First-principles data

Q: What does r²SCAN give for SrMgRhZn2 (space group P4/mmm)?
A: The magnitude of e²qQ/h at the Mg site is 17.0 MHz, the highest pure quadrupole resonance frequency of magnesium is 5.10 MHz, the principal EFG component V_zz at the Rh site is 6.53 ×10²¹ V/m², the η_Q(Rh) is 0.00, the principal EFG component V_zz at the Zn site is -11.9 ×10²¹ V/m² and the η_Q(Zn) is 0.09.

Task: estimate the r²SCAN+rVV10 result for Li(NH3)I (space group Cmc21).
Answer: valence-band density-of-states effective mass 3.3 m0, valence band effective density of states N_v at room temperature 1.5e+20 per cm³ and energy separation between the two highest valence bands 0.01 eV

Q: What does r²SCAN+rVV10 give for tetragonal InLa₅Te₄ (space group I4/m)?
A: The La 5d PDOS at E_F (states/eV/La atom) is 0.60, the La 4f PDOS at E_F (states/eV/La atom) is 0.12, the In 5s PDOS at E_F (states/eV/In atom) is 0.005, the In 5p PDOS at E_F (states/eV/In atom) is 0.39, the Te 5s PDOS at E_F (states/eV/Te atom) is 0.003 and the Te 5p PDOS at E_F (states/eV/Te atom) is 0.059.

Task: estimate the r²SCAN+rVV10 result for C4H16Br3CeO4 (space group P-1).
Answer: mean net atomic charge of Ce from Bader analysis 2.16 e, mean net atomic charge of H from Bader analysis 0.19 e, mean net atomic charge of C from Bader analysis 0.44 e, mean net atomic charge of O from Bader analysis -1.20 e and mean net atomic charge of Br from Bader analysis -0.70 e

Task: estimate the r²SCAN result for monoclinic Ca₂GeRhSn (space group C2/m).
Answer: N(E_F) 0.53 per eV per atom

Task: estimate the r²SCAN+rVV10 result for monoclinic CeRb₂Se₄Sn (space group P2/m).
Answer: heat of formation -1.4 eV/atom

Task: estimate the r²SCAN+U result for monoclinic MnO₈P₂Ti (space group P2₁/m).
Answer: electron effective mass 13.00 m0

Task: estimate the r²SCAN result for orthorhombic Al₄AuCa₂Pd (space group Amm2).
Answer: real part of the dielectric function at 633 nm -0.43 and imaginary relative permittivity (2nk) at 633 nm 15

Q: What does r²SCAN give for tetragonal Ni₂Si₂Zr (space group P4/nmm)?
A: The 4d orbital population per Zr atom (occupied states) is 3.2, the E_F-referenced center of mass of the occupied Zr 4d partial DOS is -2.71 eV, the 3d orbital population per Ni atom (occupied states) is 8.9, the E_F-referenced center of mass of the occupied Ni 3d partial DOS is -2.82 eV, the 3p orbital population per Si atom (occupied states) is 3.0 and the E_F-referenced center of mass of the occupied Si 3p partial DOS is -4.31 eV.

Q: What does r²SCAN give for orthorhombic NiSi₃Y (space group Cmmm)?
A: The real part of the dielectric function at 633 nm is 7.6 and the imaginary relative permittivity (2nk) at 633 nm is 21.

Q: What does r²SCAN give for Pd6SnTe (space group P4/mmm)?
A: The N(E_F) is 0.62 per eV per atom.

Q: What does r²SCAN give for trigonal HfMnSb₂ (space group P3̄m1)?
A: The mean net atomic charge of Hf from Bader analysis is 1.51 e, the mean net atomic charge of Mn from Bader analysis is 0.72 e and the mean net atomic charge of Sb from Bader analysis is -1.12 e.

Task: estimate the r²SCAN result for orthorhombic B₆MgMn₂ (space group Immm).
Answer: bulk modulus B 182 GPa

Q: What does r²SCAN give for CrSbSe (space group P21/c)?
A: The energy above the ground-state hull is 94 meV/atom, the crystal binding energy relative to isolated atoms is 3.27 eV/atom, the ρ_calc is 6.21 g/cm^3 and the formation energy with SOC is -0.412 eV/atom.

Q: What does r²SCAN give for orthorhombic BiIn₁₄Sb (space group Amm2)?
A: The magnitude of e²qQ/h at the Sb site is 156 MHz and the highest pure quadrupole resonance frequency of antimony is 45.0 MHz.

Task: estimate the r²SCAN result for cubic Ba₃Pd₄Zn₄ (space group I4̄3m).
Answer: volume-normalised absorption cross-section of a small spherical particle in water over 400–700 nm 23 μm²/μm³ and volume-normalised absorption cross-section of a small spherical particle in water over 700–1350 nm 7.5 μm²/μm³